Calculated properties

LDA run on trigonal Pt2TiS2Se4 in P-3m1, (0001) biaxial strain, ε = -2% finished: DOS within ~0.2 eV of E_F = 0.233 states/eV per atom
PBEsol run on Sn2Cd2Se3Te in C2/m, at 1 GPa finished: cell volume per atom = 25.1 Å^3/atom
PBEsol run on orthorhombic TiBaO3 in Amm2 finished: calculated smallest valence-to-conduction band gap at the same k-point = 2.364 eV; vs experimental value: TiBaO3 (P4mm): smallest direct gap 3.05 eV (298 K, optical absorption)
MN15-L run on tetragonal Fe3Ta2Zr in P4/mmm, (001) biaxial strain, ε = +2.4% finished: calculated VBM–CBM gap = 0.00 eV
PBEsol run on monoclinic CrV10 in C2/m (remark: without LO-TO splitting) finished: top zone-centre optical mode = 270 cm^-1
GW (G0W0@PBE) run on rhombohedral InTlB2O6 in R-3, (11-20) biaxial strain, ε = -3% finished: calculated VBM–CBM gap = 3.36 eV
BLYP run on Fe2CoMn3 in P2/m, at 12 GPa finished: magnetic moment = 0.00 μB per atom
MACE-MPA-0 (machine-learned potential) run on trigonal ZnHgCdSe3 in P3m1 finished: softest optical mode frequency at q = 0 (negative if unstable) = 24.50 cm^-1